SrMn2Sb2 in P-3m1 (-1% biaxial strain in the (0001) plane) was studied in PBEsol (remark: not the ground state), where its DOS near EF (about ±0.2 eV) equals 1.182 states/eV per atom, its spin polarisation near the Fermi level equals -50.38 %, its maximum atom-resolved spin moment equals 3.191 μB, its elastic strain energy equals 1.172 meV/atom and its average in-plane stress (σxx + σyy)/2 (tensile > 0) equals -0.750 GPa.

Within HSE12+SOC, Al4ZnGa in P4/mmm (remark: doubtful) is found to have a DOS near EF (about ±0.2 eV) of 0.358 states/eV per atom.

Within vdW-DF2, L12 ZrPt3 in Pm-3m is found to have a DOS near EF (about ±0.2 eV) of 0.313 states/eV per atom and an average Fermi velocity of 2.630 10⁵ m/s.

Al5 As1 N2 P2 in R3m (-1% uniaxial strain along [1-100]) was studied in LDA, where its DOS near EF (about ±0.2 eV) equals 0.060 states/eV per atom.

Within LDA, Hf1 Ti1 Zn2 in Fm-3m is found to have a DOS near EF (about ±0.2 eV) of 0.307 states/eV per atom and an average Fermi velocity of 3.071 10⁵ m/s.

B27 TiSi (+1% biaxial strain in the (001) plane) was studied in optB86b-vdW, where its DOS near EF (about ±0.2 eV) equals 0.311 states/eV per atom, its elastic strain energy equals 2.816 meV/atom and its average in-plane stress (σxx + σyy)/2 (tensile > 0) equals 3.073 GPa.

Within HSE06, orthorhombic WP (-2% biaxial strain in the (010) plane) is found to have a DOS near EF (about ±0.2 eV) of 0.284 states/eV per atom, an elastic strain energy of 19.85 meV/atom and an average in-plane stress (σxx + σyy)/2 (tensile > 0) of -11.26 GPa.

Ba1 Ni1 Zn1 in P63/mmc was studied in LDA, where its DOS near EF (about ±0.2 eV) equals 0.507 states/eV per atom.

Al2 Hg1 in Fm-3m (on the lattice of AuAl2) was studied in r2SCAN, where its DOS near EF (about ±0.2 eV) equals 0.203 states/eV per atom and its average Fermi velocity equals 9.101 10⁵ m/s.

Within r2SCAN, CaPtSiGe2 in I4mm (+1.2% biaxial strain in the (110) plane) is found to have a DOS near EF (about ±0.2 eV) of 0.310 states/eV per atom, an elastic strain energy of 2.246 meV/atom and an average in-plane stress (σxx + σyy)/2 (tensile > 0) of 1.603 GPa.

Al1 Mg1 Pd1 Pt1 in F-43m was studied in r2SCAN, where its DOS near EF (about ±0.2 eV) equals 0.361 states/eV per atom, its average Fermi velocity equals 9.184 10⁵ m/s, its direction-averaged ωp equals 7.838 eV and its orientationally averaged ρλ figure of merit equals 8.230 10⁻¹⁶ Ω m².

Ge1 Sc4 Se2 Te1 in P2/m was studied in PBEsol, where its DOS near EF (about ±0.2 eV) equals 0.409 states/eV per atom, its Voigt–Reuss–Hill shear modulus equals 48.75 GPa, its isotropic Young's modulus in the Voigt–Reuss–Hill (VRH) scheme equals 121.7 GPa, its Voigt-Reuss-Hill Poisson ratio ν_VRH equals 0.248, its polycrystalline longitudinal elastic wave velocity vl equals 5.237 km s⁻¹ and its polycrystalline transverse sound velocity equals 3.033 km s⁻¹.

Pd2 W1 in Immm was studied in rev-vdW-DF2, where its DOS near EF (about ±0.2 eV) equals 0.576 states/eV per atom and its average Fermi velocity equals 4.936 10⁵ m/s.

Within PBEsol, Ag1 Au1 Ga4 In2 La2 in C2 (+0.8% biaxial strain in the (001) plane) is found to have a DOS near EF (about ±0.2 eV) of 0.297 states/eV per atom, an elastic strain energy of 1.395 meV/atom and an average in-plane stress (σxx + σyy)/2 (tensile > 0) of 1.175 GPa.

Ca1 Ir2 Sc1 Ta1 in I-4m2 was studied in rSCAN, where its DOS near EF (about ±0.2 eV) equals 0.676 states/eV per atom.

Within HSE06, Hf1 N4 Nb1 Ti2 in I4/mmm is found to have a DOS near EF (about ±0.2 eV) of 0.355 states/eV per atom.

C4 Hf3 Ta1 in Cmmm was studied in r2SCAN, where its DOS near EF (about ±0.2 eV) equals 0.171 states/eV per atom.

Within mBEEF, SrSn5 in P6/mmm is found to have a DOS near EF (about ±0.2 eV) of 0.468 states/eV per atom.

Within PBEsol+SOC, Co1 Sc1 Zn1 Zr1 in P4mm (+4.5% shear strain between [001] and [100]) is found to have a DOS near EF (about ±0.2 eV) of 0.826 states/eV per atom, a maximum atom-resolved spin moment of 0.784 μB and a maximum on-site orbital magnetic moment (absolute value) of 0.039 μB.

Within LDA, Ca1 La1 Pd2 Sb2 in P-3m1 (on the lattice of BaLaPd2Sb2) is found to have a DOS near EF (about ±0.2 eV) of 0.305 states/eV per atom.

VS in Pnma (+1% biaxial strain in the (001) plane, other dimensions held) was studied in vdW-DF2, where its DOS near EF (about ±0.2 eV) equals 0.760 states/eV per atom, its elastic strain energy equals 1.345 meV/atom and its average in-plane stress (σxx + σyy)/2 (tensile > 0) equals 2.023 GPa.

Within PBEsol, Nb1 Pt2 Ru4 Ta1 in I4/mmm is found to have a DOS near EF (about ±0.2 eV) of 0.791 states/eV per atom.

delta′-NbN in P63/mmc was studied in r2SCAN, where its DOS near EF (about ±0.2 eV) equals 0.180 states/eV per atom, its average Fermi velocity equals 4.548 10⁵ m/s, its Voigt–Reuss–Hill shear modulus equals 212.8 GPa, its isotropic Young's modulus in the Voigt–Reuss–Hill (VRH) scheme equals 526.7 GPa, its elastic tensor component C11 equals 618.5 GPa and its elastic tensor component C12 equals 224.5 GPa. In the lab, NbN (hexagonal) shows a Young's modulus of 480 GPa. In the lab, NbN (phase not stated) shows a shear modulus of 156 GPa (isotropic average).

rock-salt GaP was studied in TASK, where its DOS near EF (about ±0.2 eV) equals 0.475 states/eV per atom and its average Fermi velocity equals 7.981 10⁵ m/s.